formula; symmetry; case; method; result; lab value
RuB(100) surface; No. 109; thickness t = 8.5 Å; DFT-PBEsol; electron work function 4.75 eV; -
Ta3FeS6; No. 182; ruthenium replacing iron, site fraction 1/4; PET-OMat-S (machine-learned potential); substitution energy 0.08 eV; -
La2Hf3O9; No. 197; scandium replacing hafnium, site fraction 1/6; DFT-PBEsol; "calculated largest energy gap near the Fermi level 2.867 eV; calculated electronic gap between occupied and empty levels 0.000 eV"; -
SiO2; No. 2; -; LAK; "calculated largest energy gap near the Fermi level 6.486 eV; calculated electronic gap between occupied and empty levels 6.486 eV"; SiO2 (quartz, P3121): band gap 9.0 eV (approximate)
Co3Al; P-6m2; -; WC; net spin moment 0.95 μB/atom; -
3R beta-CuCNS; No. 160; vanadium replacing copper, 25% V substitution; LDA+U; "M_tot per cell 4 Bohr magnetons; highest spin magnetic moment among all atomic sites 2.834 Bohr magnetons"; -
ZnV2O4; No. 141; lithium replacing vanadium, site fraction 1/8; DFT-PBEsol; "lattice parameter c 8.260 Å; mean distance between the dopant and its 6 nearest neighbours 2.072 Å; change in cell volume per atom -2.605 %"; -
TaNbW4; No. 2; -; N12; mean density of states in a window of roughly ±0.4 eV centred on E_F 0.469 states/eV per atom; -